Computed values

HSE12 predicts that substitutional Ti on the Ta site in monoclinic TaW₄Mo (P2₁/m) (1 in 4) has a D(E) averaged from about 0.4 eV below to about 0.4 eV above EF of 0.303 states/eV per atom.
MACE-MPA-0 (machine-learned potential) gives neutral Al on the Pt site (next to 8 Pt and 4 Ta) in tetragonal TaPt₆Al (P4/mmm) (32-atom cell, from the pure elements) a formation energy E_f of 0.05 eV.
GGA-PBEsol gives tetragonal Sc₄SiSe₃ (I4/mmm) a D(E) averaged from about 0.4 eV below to about 0.4 eV above EF of 0.397 states/eV per atom.
r2SCAN meta-GGA predicts that orthorhombic V₂CrRh₅ (Amm2) (remark: not the ground state; doubtful: two programs disagree under PBEsol) has a maximum spin magnetic moment on a single atom of 2.805 μ_B.
HSE06 hybrid DFT predicts that rhombohedral Cs₃KAc₄Cl₁₆ (R3̄m) has a KAcCl₄–CsAcCl₄ mixing energy (Fd3̄m endmembers as reference) of -1.120 meV per atom.
r2SCAN meta-GGA predicts that substitutional P on the O site (site 2 of 4) in orthorhombic Ba₄Ti₃O₁₀ (Fmm2) (1 in 20) has a mean dopant–nearest-neighbour distance of 3.224 Å and a lattice volume change on a per-atom basis of 13.96 %.
GGA-PBEsol predicts that substitutional Zr on the Hf site in rhombohedral HfPd₄Al₃ (R3̄m) (1 in 4) has a substitutional energy of 0.04 eV.
GGA-PBEsol gives a (101)-oriented tetragonal Mn₃Ni₂ surface (P4/mmm) (10.8 Å film) (remark: doubtful) a surface energy σ of 2.49 J m-2.
mBEEF predicts that monoclinic Zr₂B (C2/m) has a D(E) averaged from about 0.4 eV below to about 0.4 eV above EF of 0.686 states/eV per atom.
DFT-LDA predicts that a (010)-oriented orthorhombic MoBiO₄ surface (Pnc2) (8.1 Å film) (remark: doubtful: it includes the strain energy of another functional's geometry) has a surface energy σ of 0.67 J m-2.
PET-OMat-S (machine-learned potential) predicts that As substituting for P (site 2 of 3) in La2Pd3AuP4 (C222) (1 in 12) has a substitutional energy of 0.26 eV.
HSE12s predicts that a (112̄0)-oriented rhombohedral CrZrCN surface (R3m) (4.7 Å film) (remark: not the ground state; doubtful: the cells may be in different spin or electronic states, so their differences needn't come from the stated change) has a maximum spin magnetic moment on a single atom of 2.622 μ_B.
HSE06 hybrid DFT gives a (010)-oriented orthorhombic RbCO₂ surface (Pbam) (11.3 Å film) a calculated electronic band gap of 0.00 eV.
GGA-PBEsol gives a neutral Zn vacancy (site 2 of 3) in MgZn5O6 (P2) (24-atom cell) (remark: doubtful: it relaxed to a cell whose proportions differ from the given one's by over 8%) a total spin moment ms of the cell of 1.797 μ_B and a maximum spin magnetic moment on a single atom of 0.289 μ_B.
HSE12s gives the neutral Sn self-interstitial in trigonal Zr₆AuSn₂ (P31m) (27-atom cell) a D(E) averaged from about 0.4 eV below to about 0.4 eV above EF of 0.571 states/eV per atom.
HSE12s gives a (010)-oriented orthorhombic Pt₅PdGe₂Si surface (Amm2) (22.8 Å film) a calculated electronic band gap of 0.00 eV.
rVV10 gives a 2D sheet of rhombohedral HfTiSnS₆ (R3) (2 layers) an average nearest-neighbor distance of 2.486 Å, a vertical distance between the top and bottom atoms of 8.753 Å and a mean spacing of neighbouring layers of 5.840 Å.
HSEsol gives the (11-20) surface of Pb3SnO6 (R-3) (11.9 Å film) an EA of 3.91 eV.
r2SCAN meta-GGA predicts that neutral Ru on the Fe site in hexagonal Ta₂RuFe₃ (P6₃/mmc) (36-atom cell) has a D(E) averaged from about 0.4 eV below to about 0.4 eV above EF of 0.987 states/eV per atom, a spin polarisation in the vicinity of the Fermi level of -1.00 %, a total spin moment ms of the cell of 39.09 μ_B and a maximum spin magnetic moment on a single atom of 2.551 μ_B.
GGA-PBEsol predicts that a (001)-oriented cubic CaIrP surface (P2₁3) (12.3 Å film) has an electron work function of 3.93 eV.
r2SCAN+SOC predicts that substitutional Hg on the Ag site in chalcopyrite silver gallium selenide (I4̄2d) (1 in 10) (remark: doubtful: it includes the strain energy of another functional's geometry) has a substitutional energy of 1.01 eV.
DFT-LDA predicts that a (100)-oriented tetragonal YZn₂Ga₂ surface (I4/mmm) (6.1 Å film) has an electron work function of 4.47 eV.
r2SCAN meta-GGA predicts that orthorhombic LaCuAl₃ (Fmm2) has a Debye temperature (elastic) of 426.3 K.
MEAM (force field) predicts that a (0001)-oriented rhombohedral CoNi surface (R3̄m) (8.0 Å film) has a surface energy σ of 1.57 J m-2.
HSE06 hybrid DFT predicts that substitutional Ag on the Zn site (site 2 of 3) in orthorhombic Ca₅Zn₃ (Fmmm) (1 in 12) has a substitutional energy of -0.21 eV.
r2SCAN meta-GGA gives a (101̄0)-oriented rhombohedral Sc₃Pt₄In surface (R3̄m) (6.6 Å film) a D(E) averaged from about 0.2 eV below to about 0.2 eV above EF of 0.544 states/eV per atom.
PBEsol+DMFT gives cubic Cu₃Se₂Cl₂ (I2₁3) a maximum long-time d-shell magnetic moment in the paramagnetic phase of 0.033 μ_B, a max. d-shell μ_inst of 0.460 μ_B and an effective mass enhancement of 1.019.
HISS predicts that La2Pt4AgGa3 (P-4m2) has a calculated electronic band gap of 0.00 eV.
HSE06 hybrid DFT gives a (100)-oriented tetragonal Fr₂SnI₄ surface (I4/mmm) (12.3 Å film) an E_vac − E_VBM of 4.99 eV.
r2SCAN meta-GGA predicts that a (110)-oriented tetragonal Pt₅NiCu₄ surface (P4/mmm) (5.8 Å film) (remark: doubtful) has a surface energy σ of 2.09 J m-2.
GGA-PBEsol predicts that a (010)-oriented orthorhombic MgMnZn₆ surface (Amm2) (12.4 Å film) has a calculated electronic band gap of 0.00 eV.
OFR2 predicts that substitutional Al on the Mg site in tetragonal MgMoPt₆ (P4/mmm) (1 in 4) has a D(E) averaged from about 0.4 eV below to about 0.4 eV above EF of 0.705 states/eV per atom.